crystal, space group, functional, result, experiment
rhombohedral CsYbS₂, #166, r2SCAN+rVV10, CIE L* 44; redness (a*) 4; CIE 1976 b* coordinate -10; chroma (C*_ab) 10, -
orthorhombic NaGe₃As₃, #26, r2SCAN+rVV10, mean net atomic charge of Na from Bader analysis 0.84 e; mean net atomic charge of Ge from Bader analysis 0.30 e; mean net atomic charge of As from Bader analysis -0.58 e, -
tetragonal ZrIr₄Ga₃, #123, r2SCAN, mean net atomic charge of Zr from Bader analysis 1.82 e; mean net atomic charge of Ir from Bader analysis -1.01 e; mean net atomic charge of Ga from Bader analysis 0.74 e, -
CuAmF6, Fm-3m, r2SCAN, calculated minimum direct band gap 0.65 eV; calculated SOC-corrected band gap 0.52 eV, -
MgZrNi4, F-43m, r2SCAN, Im ε_inter at ħω = 3 eV 16; Im ε_inter at ħω = 5 eV 9.1, -
monoclinic Ag₂HgGeSe₃S, #8, r2SCAN+rVV10 shifted to the HSE06 gap, calculated absorption threshold measured from the band-gap energy 0.05 eV; lowest photon energy with direct absorption coefficient α_dir ≥ 10 μm⁻¹ 1.95 eV; α at 589 nm (direct transitions only) 11 per μm; theoretical maximum power conversion efficiency of a 0.5 μm thick solar cell from direct absorption 25.4 %, -
monoclinic molybdenum trioxide, #7, r2SCAN+rVV10, E above hull 17 meV atom⁻¹; cohesive energy E_c 5.71 eV atom⁻¹; density 4.62 g cm⁻³, "MoO3 (Pnma): density = 4.7 g/cm³ (given as relative density); MoO3 (orthorhombic, Pnma): cohesive energy = 2136 kJ/mol, or 5.535 eV per atom (atomization energy at 0 K)"
monoclinic MgNiIr₂, #12, r2SCAN, partial DOS of Ni 3d states at E_F per eV and Ni atom 0.99; partial DOS of Ir 5d states at E_F per eV and Ir atom 1.02, -
CaNi2Zn9, P6/mmm, r2SCAN, DOS(E_F) 0.40 per eV per atom, -
La2PdPt4As3, P-4m2, r2SCAN, "absorption cross section per particle volume (C_abs/V) for a small sphere immersed in water, 400 to 700 nm 15 μm²/μm³; absorption cross section per particle volume (C_abs/V) for a small sphere immersed in water, 700 to 1350 nm 6.4 μm²/μm³", -
trigonal SrMgPt₂Al₂, #164, r2SCAN, calculated VBM–CBM gap 0.00 eV, -
triclinic C₁₂H₃₂Cl₂CuN₄O₈, #2, r2SCAN+rVV10, single-crystal elastic constant C24 -3.0 GPa; single-crystal elastic constant C25 0.1 GPa; single-crystal elastic constant C26 -2.1 GPa; single-crystal elastic constant C34 3.0 GPa; single-crystal elastic constant C35 -3.7 GPa; single-crystal elastic constant C36 -0.6 GPa, -